{"formula": "HfTiO4", "sg": "C2/m", "case": "(100) surface, 18.3 Å film", "xc": "B3LYP", "E_vac − E_CBM [eV]": 2.80}
{"formula": "Al₃GaTe₄", "sg": "I4̄2m, No. 121", "xc": "DFT (PBE)", "ΔEf [eV atom⁻¹]": -0.13}